{"formula": "(Ga, V) co-doped rutile TiO2 with 1 Ga and 1 V on Ti sites in 16 formula units", "case": "lowest-energy arrangement identified, zero stress, space group Cm (No. 8)", "xc": "r2SCAN+rVV10", "remark": "not checked against measurements", "largest displacement of O from its ideal site [Å]": 0.10}
{"formula": "perovskite BaTiO3 with 1 Nb for Ti and 1 N for O in 8 formula units", "case": "lowest arrangement found, stress-free, space group Cm", "xc": "r2SCAN+rVV10", "remark": "not checked against measurements", "largest displacement of O from its ideal site [Å]": 0.06, "largest displacement of N from its ideal site [Å]": 0.02}
{"formula": "Na-substituted perovskite KTaO3 (2 Na on K sites per 8 formula units)", "case": "one SQS realization, zero-stress geometry, s.g. P4/mmm", "xc": "r2SCAN+rVV10", "remark": "not checked against measurements; its symmetry isn't settled", "largest displacement of O from its ideal site [Å]": 0.03}
{"formula": "a (111) superlattice of perovskite CaTiO3 and CaZrO3", "case": "3 and 1 cation planes in turn, stress-free, space group P21/c", "xc": "r2SCAN+rVV10", "remark": "not checked against measurements", "largest displacement of O from its ideal site [Å]": 0.57}